At the hybrid DFT (HSE06) level, Mg2 Pb1 Pt1 Sr1 (space group No. 107) shows a density of electronic states g(E) within roughly 0.2 eV on either side of the Fermi level of 0.521 states/eV per atom, a Voigt–Reuss–Hill shear modulus of 13.46 GPa, a Young's modulus (Voigt–Reuss–Hill average) of 37.07 GPa, a C11 of 60.12 GPa, a C12 of 37.36 GPa and a C13 of 49.21 GPa.
At the DFT (PBEsol) level, rutile vanadium dioxide (space group No. 136) (on the lattice of CrO2) shows a density of electronic states g(E) within roughly 0.2 eV on either side of the Fermi level of 0.516 states/eV per atom, a degree of spin polarisation around EF of 93.37 % and a highest spin magnetic moment among all atomic sites of 0.796 Bohr magnetons.
At the DFT (LDA) level, S4 Sb1 Sc4 (space group No. 87) shows a density of electronic states g(E) within roughly 0.2 eV on either side of the Fermi level of 0.304 states/eV per atom.
According to r²SCAN+SOC, C2 Cr1 (space group No. 191) (on the lattice of CrB2) has a density of electronic states g(E) within roughly 0.2 eV on either side of the Fermi level of 0.360 states/eV per atom, a highest spin magnetic moment among all atomic sites of 2.909 Bohr magnetons and a highest atom-resolved orbital moment mL in absolute value of 0.026 Bohr magnetons.
According to DFT (PBEsol), Ca1 Co1 Ge2 Ru1 (space group No. 119) has a density of electronic states g(E) within roughly 0.2 eV on either side of the Fermi level of 0.586 states/eV per atom, a Voigt–Reuss–Hill shear modulus of 56.88 GPa, a Young's modulus (Voigt–Reuss–Hill average) of 146.0 GPa, a C11 of 184.1 GPa, a C12 of 79.97 GPa and a C13 of 80.13 GPa.
At the r²SCAN+rVV10 level, Fe1 Pd7 (space group No. 225) shows a density of electronic states g(E) within roughly 0.2 eV on either side of the Fermi level of 1.008 states/eV per atom, a degree of spin polarisation around EF of -58.42 % and a highest spin magnetic moment among all atomic sites of 3.626 Bohr magnetons.
According to PBEsol+SOC, Rb2PdAgF6 (space group Fm-3m) (remark: doubtful: a missing or small moment may come from starting with too little spin, or none) has a density of electronic states g(E) within roughly 0.2 eV on either side of the Fermi level of 0.376 states/eV per atom.
At the DFT (PBEsol) level, La4 S1 Sc4 Se1 (space group No. 12) (on the lattice of La4Al4SeS) shows a density of electronic states g(E) within roughly 0.2 eV on either side of the Fermi level of 1.503 states/eV per atom.
According to LDA (VWN), Sc2 Te1 (space group No. 139) has a density of electronic states g(E) within roughly 0.2 eV on either side of the Fermi level of 0.990 states/eV per atom.
At the SG4 level, Ag2 Al3 Sr1 (space group No. 191) shows a density of electronic states g(E) within roughly 0.2 eV on either side of the Fermi level of 0.294 states/eV per atom, a Voigt–Reuss–Hill shear modulus of 49.44 GPa, a Young's modulus (Voigt–Reuss–Hill average) of 122.0 GPa, a C11 of 131.2 GPa, a C12 of 39.54 GPa and a C13 of 47.38 GPa.
At the HISS level, Mn3 Pb1 (space group No. 221) (remark: not the ground state) shows a density of electronic states g(E) within roughly 0.2 eV on either side of the Fermi level of 0.388 states/eV per atom, a degree of spin polarisation around EF of -33.22 %, a Voigt–Reuss–Hill shear modulus of 25.73 GPa, a Young's modulus (Voigt–Reuss–Hill average) of 65.22 GPa, a C11 of 86.48 GPa and a C12 of 26.83 GPa.
According to HSE12s, Ag1 Al1 Hf1 Ni1 (space group No. 186) (on the lattice of HfPdNiAl) has a density of electronic states g(E) within roughly 0.2 eV on either side of the Fermi level of 0.473 states/eV per atom.
According to SCAN, HfNbMo2 (space group Fm-3m) has a density of electronic states g(E) within roughly 0.2 eV on either side of the Fermi level of 1.094 states/eV per atom and an average Fermi velocity of 5.507 10⁵ m/s.
According to DFT (r2SCAN), Ge1 Pb2 S1 Se5 (space group No. 156) has a density of electronic states g(E) within roughly 0.2 eV on either side of the Fermi level of 0.469 states/eV per atom.
At the DFT (r2SCAN) level, GeNbSi2C3Sn (space group Cm) (on the lattice of GePbSi2C3Sn) shows a density of electronic states g(E) within roughly 0.2 eV on either side of the Fermi level of 0.465 states/eV per atom.
At the hybrid DFT (HSE06) level, P4 V1 Zr3 (space group No. 156) shows a density of electronic states g(E) within roughly 0.2 eV on either side of the Fermi level of 0.367 states/eV per atom, a Voigt–Reuss–Hill shear modulus of 93.11 GPa, a Young's modulus (Voigt–Reuss–Hill average) of 232.1 GPa, a C11 of 236.4 GPa, a C12 of 101.7 GPa and a C13 of 104.5 GPa.
At the hybrid DFT (HSE06) level, Au1 Ni4 (space group No. 166) (at 2 GPa) (remark: doubtful: the cell isn't fully relaxed) shows a density of electronic states g(E) within roughly 0.2 eV on either side of the Fermi level of 0.460 states/eV per atom, a degree of spin polarisation around EF of -51.41 % and a highest spin magnetic moment among all atomic sites of 1.054 Bohr magnetons.
According to DFT (r2SCAN), In3Al2NAs4 (space group R3m) (on the lattice of In3Al2NP4) has a density of electronic states g(E) within roughly 0.2 eV on either side of the Fermi level of 0.041 states/eV per atom.
According to DFT (LDA), vanadium disulfide (space group No. 160) (-3.6% uniaxial strain along [1-100]) has a density of electronic states g(E) within roughly 0.2 eV on either side of the Fermi level of 0.964 states/eV per atom, an average Fermi velocity of 2.039 10⁵ m/s and a highest spin magnetic moment among all atomic sites of 0.000 Bohr magnetons.
At the DFT (LDA) level, indium(III) nitride (space group No. 187) shows a density of electronic states g(E) within roughly 0.2 eV on either side of the Fermi level of 0.186 states/eV per atom and an average Fermi velocity of 3.971 10⁵ m/s.
According to DFT (LDA), Mo1 Ni2 W1 (space group No. 6) has a density of electronic states g(E) within roughly 0.2 eV on either side of the Fermi level of 0.895 states/eV per atom.
According to DFT (r2SCAN), Nb2 V1 Zn1 (space group No. 123) has a density of electronic states g(E) within roughly 0.2 eV on either side of the Fermi level of 0.819 states/eV per atom, an average Fermi velocity of 3.469 10⁵ m/s, a Drude plasma energy ħω_p averaged over directions of 4.788 eV, an unscreened plasma energy in the basal plane of 5.013 eV, a c-axis unscreened plasma energy of 4.303 eV and an orientationally averaged ρλ figure of merit of 9.031 10⁻¹⁶ Ω m².
According to HISS, Al1 O1 Sc3 (space group No. 47) has a density of electronic states g(E) within roughly 0.2 eV on either side of the Fermi level of 0.396 states/eV per atom.
At the rSCAN level, Cu1 V3 (space group No. 65) (at 5 GPa) shows a density of electronic states g(E) within roughly 0.2 eV on either side of the Fermi level of 0.859 states/eV per atom and an average Fermi velocity of 3.486 10⁵ m/s.
According to rVV10, Ga2 Ni1 Rh1 Sr1 (space group No. 119) has a density of electronic states g(E) within roughly 0.2 eV on either side of the Fermi level of 0.425 states/eV per atom.
At the TM level, L12 TiIr3 (space group No. 221) shows a density of electronic states g(E) within roughly 0.2 eV on either side of the Fermi level of 0.669 states/eV per atom and an average Fermi velocity of 4.731 10⁵ m/s.
At the DFT (PBEsol) level, Fe1 Mo1 V2 (space group No. 216) shows a density of electronic states g(E) within roughly 0.2 eV on either side of the Fermi level of 0.937 states/eV per atom, an average Fermi velocity of 2.333 10⁵ m/s, a degree of spin polarisation around EF of 15.55 %, a Voigt–Reuss–Hill shear modulus of 97.25 GPa, a Young's modulus (Voigt–Reuss–Hill average) of 256.6 GPa and a C11 of 423.8 GPa.
According to r²SCAN+SOC, Au1 Ir3 (space group No. 65) (on the lattice of Pt3Au) has a density of electronic states g(E) within roughly 0.2 eV on either side of the Fermi level of 1.449 states/eV per atom.
According to MS-PBEl, Ga3NAs2 (space group P3m1) (-1.2% biaxial strain in the (10-10) plane) has a density of electronic states g(E) within roughly 0.2 eV on either side of the Fermi level of 0.085 states/eV per atom, a ΔE vs. the undeformed cell of 2.247 meV atom⁻¹ and an avg. in-plane stress (+ = tension) of -1.880 GPa.
At the hybrid DFT (HSE06) level, Cr4 Nb1 Ta1 (space group No. 216) (on the lattice of HfNbCr4) shows a density of electronic states g(E) within roughly 0.2 eV on either side of the Fermi level of 0.566 states/eV per atom.
According to DFT (r2SCAN), ZrTiCSe (space group P-6m2) has a density of electronic states g(E) within roughly 0.2 eV on either side of the Fermi level of 0.247 states/eV per atom.
According to hybrid DFT (HSE06), In1 Nb3 Zn2 (space group No. 123) (on the lattice of Hf3Zn2In) has a density of electronic states g(E) within roughly 0.2 eV on either side of the Fermi level of 0.422 states/eV per atom.